Within PET-OMat-S (machine-learned potential), a neutral zirconium-on-copper antisite defect in ZrAgCu4 in #216 (24-atom host supercell, chemical potentials taken from the elemental phases) is found to have a formation enthalpy of 1.61 eV.

Within DFT-PBEsol, neutral oxygen at an interstitial site in ordered MoS1.5Te0.5 in #156 (24-atom host supercell, chemical potentials taken from the elemental phases) (remark: doubtful: it includes the strain energy of another functional's geometry) is found to have a formation enthalpy of 1.38 eV.

Within DFT-r2SCAN, a neutral indium vacancy (next to 4 P) in In2AlP2Sb in #44 (30-atom host supercell, chemical potentials taken from the elemental phases) (remark: doubtful: it includes the strain energy of another functional's geometry) is found to have a formation enthalpy of 4.07 eV.

Within DFT-PBEsol, a neutral phosphorus vacancy (next to 3 P and 1 Ta) in TaP4 in #15 (supercell size: 30 atoms, chemical potential limit: Ta-rich) is found to have a formation enthalpy of 2.02 eV.

Within DFT (LDA), a neutral oxygen vacancy (site 2 of 4) in NbTi3O8 in #10 (24-atom host supercell, chemical potentials taken from the elemental phases) (remark: doubtful: it includes the strain energy of another functional's geometry) is found to have a formation enthalpy of 5.90 eV.

A neutral nitrogen vacancy (next to 1 Mg and 3 Sn) in magnesium tin nitride in #160 (28-atom host supercell, chemical potentials taken from the elemental phases) was studied in DFT-r2SCAN, where its formation enthalpy equals 2.06 eV.

Within DFT-r2SCAN, a neutral aluminum vacancy (site 2 of 2) in hexagonal Laves phase zirconium dialuminide (supercell size: 36 atoms, chemical potential limit: Al-rich) (remark: doubtful: the reference from which the result counts may be unsound) is found to have a formation enthalpy of 2.34 eV.

A neutral selenium-on-lead antisite defect in rocksalt lead selenide (supercell size: 32 atoms, chemical potential limit: Se-rich) was studied in rev-vdW-DF2 (remark: doubtful), where its formation enthalpy equals 1.38 eV.

A neutral gallium-on-aluminum antisite defect in ordered Ga0.8Al0.2As in #160 (40-atom host supercell, chemical potentials taken from the elemental phases) was studied in SevenNet-l3i5 (machine-learned potential), where its formation enthalpy equals 0.31 eV.

Within DFT-PBE, a neutral N vacancy (site 2 of 8) in Ge3Si3N8 in Pm (28-atom cell, from the pure elements) (remark: doubtful) is found to have a formation enthalpy of 3.77 eV.

A neutral As-on-Nb antisite (site 2 of 3) in Nb4AsP3 in C2 (32-atom cell, from the pure elements) was studied in AM05 (remark: doubtful: it includes the strain energy of another functional's geometry), where its formation enthalpy equals 4.01 eV.

Neutral oxygen at an interstitial site in 2H-tungsten diselenide (supercell size: 24 atoms, chemical potential limit: W-rich) was studied in DFT (LDA) (remark: doubtful: it includes the strain energy of another functional's geometry), where its formation enthalpy equals -0.87 eV.

Within DFT-PBEsol, a neutral zirconium vacancy (4-fold site) in ordered Hf0.25Zr0.75O2 in #111 (24-atom host supercell, chemical potentials taken from the elemental phases) is found to have a formation enthalpy of 16.50 eV.

Within DFT-PBE, a neutral magnesium-on-beryllium antisite defect (site 3 of 3) in MgBe3O4 in #8 (32-atom host supercell, chemical potentials taken from the elemental phases) is found to have a formation enthalpy of 0.63 eV.

Within TPSS, a neutral yttrium-on-scandium antisite defect in YScIn2N4 in #123 (32-atom host supercell, chemical potentials taken from the elemental phases) (remark: doubtful: it includes the strain energy of another functional's geometry) is found to have a formation enthalpy of 0.40 eV.

A neutral iridium vacancy in IrMoO5 in #38 ((001) biaxial strain ε = +1.2% (indexed on the ordered crystal's axes), 28 atoms per cell, elemental reference states) was studied in DFT-PBE (remark: doubtful: it includes the strain energy of another functional's geometry), where its formation enthalpy equals 1.65 eV.

Within MACE-MPA-0 (machine-learned potential), the neutral nitrogen self-interstitial in ordered Hf0.25Zr0.25Ti0.5N in #119 (32-atom host supercell, chemical potentials taken from the elemental phases) is found to have a formation enthalpy of 2.44 eV.

A neutral phosphorus-on-aluminum antisite defect (next to 1 As and 3 P) in ordered Ga0.6Al0.4P0.2As0.8 in #8 (30-atom host supercell, chemical potentials taken from the elemental phases) was studied in MACE-MPA-0 (machine-learned potential), where its formation enthalpy equals 2.51 eV.

The neutral hafnium self-interstitial in Hf5Al2C3 in #166 (30-atom host supercell, chemical potentials taken from the elemental phases) was studied in PET-OMAD-S (machine-learned potential), where its formation enthalpy equals 1.34 eV.

Within DFT-PBE, a neutral antimony vacancy in hexagonal sodium antimonide (supercell size: 24 atoms, chemical potential limit: Na-rich) is found to have a formation enthalpy of 0.91 eV.

Within DFT-r2SCAN, a neutral cadmium-on-magnesium antisite defect in ordered Mg0.5Cd0.5S in #156 (36-atom host supercell, chemical potentials taken from the elemental phases) is found to have a formation enthalpy of 1.71 eV.

Within DFT-PBEsol, neutral hydrogen at an interstitial site in potassium in #225 (27-atom host supercell, chemical potentials taken from the elemental phases) is found to have a formation enthalpy of -0.03 eV.

A neutral W interstitial in WNbS2Se2 in P-6m2 (24-atom cell, from the pure elements) was studied in PET-OMAD-S (machine-learned potential) (remark: doubtful: it includes the strain energy of another functional's geometry), where its formation enthalpy equals 1.30 eV.

Within MACE-MPA-0 (machine-learned potential), a neutral K vacancy in K2TaNbO6 in Pm (30-atom cell, from the pure elements) is found to have a formation enthalpy of 3.57 eV.